(100) SrRu$_2$SiP surface in I4mm, 8.2 Å slab | GGA-PBEsol | surface energy 1.93 J/m²